Calculated properties

MS-B86bl predicts that Ca2BiSb(11-20) surface (R3m) (slab thickness = 9.8 Å) has an electron affinity (EA) of 3.61 eV.